crystal	system	method	remark	result
SiCH3(ads) + H(ads) → CH4(ads) + Si(ads) on Si-terminated tetragonal WSi2(112)	-	optB88-vdW//rev-vdW-DF2	the same calculation in rev-vdW-DF2 missed its lab check	activation barrier from reactants adsorbed at infinite separation 2.40 eV
baddeleyite (ZrO2)	O self-interstitial (O(i)), charge +2, atom: Zr with 8 O at 2.05 to 2.29 Å, 2.3 Å from the defect	r2SCAN ΔSCF	such values missed their lab check, which had only other elements	Zr 3d BE shift vs. pristine crystal 0.64 eV; Zr 3d BE shift due to initial-state effects, relative to the perfect lattice 0.64 eV; core-hole screening component of the zirconium 3d XPS chemical shift vs. the defect-free crystal 0.00 eV
reaction 5 TaF5(g) + 37/4 SiCl4(g) + 37/2 H2(g) → Ta5Si3(s) + 25/4 SiF4(g) + 37 HCl(g)	-	ωB97M-V with measured sublimation enthalpies and rev-vdW-DF2's formation energy of the solid	this method missed its lab check	reaction enthalpy at 298 K 15.69 eV
In2O3 in the amorphous state	O atom (bonded to 3 In; 1.66 Å from the defect) at interstitial H (charge -1; as a hydroxyl; nearest metals In at 2.6 Å, In at 2.7 Å, In at 2.8 Å, In at 2.9 Å and In at 2.9 Å)	DFT-r2SCAN	not checked against measurements; a learned potential made the glass; it may ionize in a larger cell; metals trap two of the electrons, and in HSE06 such forms are almost never as stable as charge +1; includes a lasting rearrangement of the glass; without the cell's charged background, about 0.2 eV higher per unit of positive charge; with the core hole its sign may differ	initial-state O 1s core-level binding energy shift relative to the O average in the defect-free film 0.22 eV; initial-state ΔBE(O 1s) vs. the same atom without the defect 0.53 eV
hydrolysis of the Ge–Si bond in the SiGe cluster model Ge(SiH3)F2-SiH3 by H2O in aqueous solution	3 further explicit waters, in pure water, an alternative to the lowest path found, associative path	r2SCAN-D4/SMD//B3LYP-D4	this method missed its lab check; ωB97M-V's barriers for Ge and SiGe are far above those from measured etch rates	Gibbs free energy barrier at 25 °C (largest rise from the reactants or any preceding minimum) 150.1 kJ mol⁻¹
aqueous-phase Si–N bond breaking by H3PO4 in silicon nitride modeled by the Si(NH2)2F-NHSiH3 cluster	4 further explicit waters, etchant at 1 mol/L, associative path	PBE0-D3(BJ)/SMD//B3LYP-D4	this method missed its lab check; in ωB97M-V/SMD it lies below a neighboring minimum, so is no barrier from that side	Gibbs free energy of the fourth transition state (H transfer) relative to the separated reactants at 25 °C -62.9 kJ mol⁻¹
BCl3 adsorbed on amorphous SiO2 with 2.1 OSiMe3 and 2.1 OH per nm²	coverage 0.69 per nm², reacted: split into BCH3Cl2 (with CH3 from the surface, unbound) and Cl (on Si), 1 B-Cl bond opened	HSE06-D3//r2SCAN+rVV10	not checked against measurements; one small patch, and a learned potential made the glass; the surface is metastable, as it has a lower form; other products may be lower	reactive adsorption energy from the gas (negative if exothermic) -0.99 eV
HF-mediated Si–O bond hydrolysis in Si(OSiH3)(OH)2–OSiH3 (SiO2 cluster model) in water	3 further explicit waters, etchant at 1 mol/L, an alternative to the lowest path found, associative path	r2SCAN-D4/SMD//B3LYP-D4	this method missed its lab check	Gibbs free energy barrier at 25 °C (largest rise from the reactants or any preceding minimum) 83.1 kJ mol⁻¹
gaseous TaCl4(SMe)	name: tetrachloro(methanethiolato)tantalum	ωB97X-D3(BJ)	-	largest chlorine–tantalum–sulfur bond angle 119 °
amorphous Si3N4 surface with 4.3 NH2 nm⁻² and 4.3 NH nm⁻²	reaction MoO2Br2 → MoO2Br2* (in which the surface's Si-N bond parts) at a full inhibitor layer of acetylacetone (enol) (bound by Hacac + NH2* → C5H7O2* + NH3; 3.4 per nm²), less one molecule per cell,, 1.16 nm² cell, gas at 10 Pa	transition-state theory on r2SCAN+rVV10	not checked against measurements; an unconfirmed saddle; its edge-sharing tetrahedra may be unusually reactive; one patch of a glass that a learned potential made; the slab has a lower form; with estimated vibrations	log10 of the net turnover frequency in s⁻¹ at 250 °C, neglecting competing reactions -10.7; log10 of the net turnover frequency in s⁻¹ at 400 °C, neglecting competing reactions -8.4; log10 of the net turnover frequency in s⁻¹ at 550 °C, neglecting competing reactions -7.1
Al termination of θ-CuAl2(100) at an adsorbate coverage of one Cl atom per simulation cell	cut with its top layer 1.09 Å above the next (Al) layer, 115 Å² surface cell	PBEsol + Boltzmann transport	the same calculation in r2SCAN missed its lab check on pure metals; the bare face reconstructs in this cell; includes a change of the whole surface's reconstruction	degree of diffuse electron scattering, 1 - p (0 when purely specular) 0.465; (ρ_film − ρ_0)·t/2 for a thick film with two identical surfaces, averaged over current directions 6.57 μΩ cm nm; Δρ·d per surface, thick-film limit, I ∥ [001] 5.28 μΩ cm nm; Δρ·d per surface, thick-film limit, I ∥ [010] 7.85 μΩ cm nm; cross section for diffuse scattering per defect 0.0 Å²; defect contribution to resistivity times film thickness, relative to the clean surface and normalized to 1 defect/nm² 0.00 μΩ cm nm
gaseous SnCl2(NH2)⁺	singlet, cation of: amidodichlorotin	ωB97X-D3(BJ)	-	E_ZPE 0.764 eV; lowest harmonic vibrational frequency 89 cm⁻¹; highest vibrational frequency in the harmonic approximation 3700 cm⁻¹